First-principles data

inward diffusion of H at the Mo(110) surface, the most weakly bound atom of an adsorbed layer of 10.7 H atoms/nm² (6 per cell), with the others left on the surface, from its most stable site on the surface to that up to 2.15 Å deep by rev-vdW-DF2 (remark: not checked against measurements; rough, as the saddle is mainly a motion of other atoms; the saddle leads to a state with another adatom moved) -> zero-point vibrational energy (ZPVE) correction to the barrier height 0 eV